Q: What does one-shot HSE06 on r2SCAN+rVV10 orbitals and geometries give for an m-HfO<sub>2</sub> (-111) slab in vacuum (P21/c, 5 cation layers) (with 1 × (3 O → 2 N) substitution on each surface per 44 Å² cell) (remark: not checked against measurements; the k-mesh can miss a band edge)?
A: The electron affinity (from the bulk band edge, mean of both faces) is 1.91 eV.

Q: What does r2SCAN+rVV10 give for a free-standing Hf<sub>0.5</sub>Zr<sub>0.5</sub>O<sub>2</sub> slab (parent phase: tetragonal P42/nmc, orientation: (101), cation layers: 5) (indices in the a, b, c = 3.6, 3.6, 5.2 Å setting, Hf/Zr alternating plane by plane, after adsorption of 3 H<sub>2</sub>O per side per 45 Å² cell) (remark: not checked against measurements; it may have no barrier to the lower form; sensitive to the arrangement of H; only metastable; the k-mesh can miss a band edge)?
A: The electron affinity (from the bulk band edge, face with the higher vacuum level) is 1.69 eV and the electron affinity (from the bulk band edge, face with the lower vacuum level) is 1.39 eV.

Q: What does r2SCAN+rVV10 give for an unsupported (100) nanosheet comprising 12 cationic layers of antipolar Pbca-ZrO<sub>2</sub> (hkl relative to a 10.1 Å × 5.3 Å × 5.1 Å cell, unpassivated) (remark: not checked against measurements; the k-mesh can miss a band edge)?
A: The electron affinity (from the bulk band edge, mean of both faces) is 3.37 eV.